Calculated properties

LC-ωPBE-D3(BJ)/SMD//B3LYP-D4 predicts that the aqueous cleavage of the Sn-O bond of Sn(OH)3-OIn(OH)2(H2O) (a cluster model of an oxide of In, Ga, Zn or Sn, such as IGZO or ITO) by HF (3 further explicit waters, etchant at 1 mol/L, a path on which the metal first binds the new group) (remark: this method missed its lab check; includes the metal's uptake of water; the metal may hold too few waters; forms with a further bridge, which can be much lower, were left out) has a Gibbs energy change ΔG for forming the prereaction complex from the separated reactants at 25 °C of -96.6 kJ mol⁻¹, a Gibbs free energy of the first transition state (Sn-F bond formation) relative to the separated reactants at 25 °C of -60.3 kJ mol⁻¹ and a ΔG of the product complex vs. separated reactants (25 °C) of -95.0 kJ mol⁻¹.